Computed values

Q: What does TASK give for F on N's site with added H near the interface of Si3N4 on the polar faces of GaN (3.2 Å into the GaN from its (0001) gallium-face interface with Si3N4 (interface 1)) (remark: one site in one model; shallow levels aren't counted; its depth differs with its charge)?
A: The thermodynamically stable charge state for EF at the GaN valence band maximum is 3 e and the stable defect charge state at EF = EC of GaN is 1 e.